Task: estimate the r2SCAN result for wurtzite CoO [P63mc].
Answer: Curie–Weiss θ -352 K
When CoO (MgO type, Fm-3m) is measured, the Curie-Weiss temperature is -330 K.

Q: What does r2SCAN give for Ba₅Ru₂O₁₀ [C222₁]?
A: The Curie–Weiss θ is -186 K.

Q: What does r2SCAN give for Sc2CrHfS6 [R3]?
A: The Curie–Weiss θ is 3.3 K.

Task: estimate the r2SCAN result for BiMnSe₂Br [C2/m].
Answer: Curie–Weiss θ -107 K

Task: estimate the r2SCAN result for Fe₂RhSe₄ [C2/m] (remark: With all its spins parallel, the crystal lies 35 meV per spin above this order in r2SCAN+rVV10, which is far more than in the model. So its spins don't follow the model, and none of these values can be relied on).
Answer: Curie–Weiss θ 143 K

Task: estimate the r2SCAN result for Zr₆MnAg [I4/mmm].
Answer: Curie–Weiss θ 182 K

Q: What does r2SCAN give for RhS₂ [Pa3̄]?
A: The Curie–Weiss θ is 74 K.

Q: What does r2SCAN give for VNiPt2 [I4/mmm]?
A: The Curie–Weiss θ is 93 K.

Q: What does r2SCAN give for VRhSi [Pnma]?
A: The Curie–Weiss θ is -602 K.

Q: What does r2SCAN give for AgCu₃Mn₄O₁₂ [Im3̄]?
A: The Curie–Weiss θ is -80 K.

Task: estimate the r2SCAN result for FeOTe [Pmma].
Answer: Curie–Weiss θ -573 K

Q: What does r2SCAN give for VCoRuIr [Pmmm]?
A: The Curie–Weiss θ is 229 K.

Task: estimate the r2SCAN result for CuPtO₂ [Pmmm].
Answer: Curie–Weiss θ -17 K

Task: estimate the r2SCAN result for Ti₆InAl₅ [Immm].
Answer: Curie–Weiss θ -33 K

Q: What does r²SCAN+U give for FrEuCl₃ [P4/mbm]?
A: The Curie–Weiss θ is -3.4 K.

Q: What does r2SCAN give for Ba4RhO6 [R-3c]?
A: The Curie–Weiss θ is 4.1 K.

Q: What does r2SCAN give for ScTi3Co2 [Pmc21]?
A: The Curie–Weiss θ is 117 K, the bandwidth of spin-wave excitations is 341 meV and the max. magnon speed is 61 km/s.

Task: estimate the r2SCAN result for Ti₃Pd₂In₃ [Immm].
Answer: Curie–Weiss θ 129 K

Task: estimate the r2SCAN result for VRhP [P6̄2m].
Answer: Curie–Weiss θ -594 K

Q: What does r2SCAN give for SrCu₃Pd₄O₁₂ [Im3̄]?
A: The Curie–Weiss θ is -133 K.

Q: What does r2SCAN give for TiFeAs [P6̄2m]?
A: The Curie–Weiss θ is -136 K.

Q: What does r2SCAN give for SrMnN₂ [P2₁/c]?
A: The Curie–Weiss θ is 68 K.

Task: estimate the r2SCAN result for Fe₃AlC [R3̄m] (remark: The state that began with all its spins parallel lies 82 meV per spin above this order in r2SCAN, which is far less than in the model. So its spins don't follow the model, and none of these values can be relied on).
Answer: Curie–Weiss θ 22 K

Q: What does r2SCAN give for Nb₂VCo₃ [P6₃/mmc]?
A: The Curie–Weiss θ is 176 K.